Crystal & Space group & expt. & Functional & Remark & Formation energy [eV atom⁻¹] \\
\hline
Be6CdHgSe8 & F-43m & - & HSE06 & - & -0.75 \\
triclinic double perovskite Sr2MgMoO6 & - & - & WC & doubtful: it includes the strain energy of another functional's geometry & -2.83 \\
Si7C5Ge2 & No. 160 & - & rVV10 & - & 0.09 \\
Er2Pt2In & No. 127 & - & r2SCAN & - & -1.18 \\
Y4GeAsSe2 & No. 10 & - & PET-OMat-S (machine-learned potential) & - & -1.60 \\
SrMg5Bi4 & No. 164 & - & PBEsol & - & -0.42 \\
NbMoMgC & No. 164 & - & MS0 & - & -0.08 \\
Na2CuPS4 & No. 121 & - & PBEsol & - & -0.61 \\
Ni2AuCuSn4 & No. 162 & - & PBEsol & - & -0.23 \\
V6InSn & Pm-3 & - & r2SCAN & - & 0.01 \\
RhPdBi & P4/nmm & - & LDA & - & -0.15 \\
ordered PbCd2S0.5Se2.5 & No. 156 & - & HSE06 & - & -0.62 \\
Mn16GaGe & No. 12 & - & PBEsol & - & -0.05 \\
ordered Cs0.5Rb0.5CaBi & No. 99 & - & mBEEF & doubtful: it includes the strain energy of another functional's geometry & -0.77 \\
Mg2GdNi9 & No. 166 & - & MS-B86bl & doubtful & -0.23 \\
PbB2O4 & No. 66 & PbB2O4 (phase not stated): formation enthalpy = -372 kcal/mol (polycrystal, 298 K, solution calorimetry) & vdW-DF-cx & doubtful: it includes the strain energy of another functional's geometry & -2.16 \\
AsS & P63mc & AsS (realgar (α), P21/c): formation enthalpy = -34.5 kJ/mol (298 K) & LDA & doubtful: it includes the strain energy of another functional's geometry & 0.29 \\
ordered Hg0.8Cd0.2S0.6Se0.4 & No. 160 & - & r2SCAN & - & -0.17 \\
CaMgLa2O5 & No. 71 & - & PBEsol & - & -3.05 \\
NbSn & No. 221 & - & PBEsol & - & 0.04 \\
ordered ZrIrIn0.5Al0.5 & No. 187 & - & r2SCAN+rVV10 & doubtful: it includes the strain energy of another functional's geometry & -0.72 \\
CrAu5As & P4/mmm & - & r2SCAN & not the ground state; doubtful: it includes the strain energy of another functional's geometry & 0.09 \\
LaPd4Si & No. 65 & - & r2SCAN & doubtful: it includes the strain energy of another functional's geometry & -0.84 \\
Y2Pt4ZnPb3 & P-4m2 & - & SCAN & doubtful: it includes the strain energy of another functional's geometry & -0.59 \\
In4Al2Sb3As3 & No. 156 & - & PET-MAD-S 1.6 (machine-learned potential) & - & -0.31 \\
Hf2SnSe6 & No. 162 & - & rev-vdW-DF2 & - & -0.96 \\
Ti3Pt2NiSi3 & No. 8 & - & SevenNet-l3i5 (machine-learned potential) & - & -0.91 \\
ordered Hf0.5Ti0.5ZrPtSi3 & No. 8 & - & HSE06 & doubtful: it includes the strain energy of another functional's geometry & -0.66 \\
NpIr2 & No. 227 & - & PET-OMat-S (machine-learned potential) & - & -0.47 \\
Mg2Pd2TeSeO12 & No. 5 & - & LDA & doubtful: it includes the strain energy of another functional's geometry & -1.50 \\
Na2LiCu3C6 & R32 & - & HSE06 & - & 0.29 \\
ordered Y2Ga0.5Al0.5N3 & No. 12 & - & PET-OMat-S (machine-learned potential) & - & -1.24 \\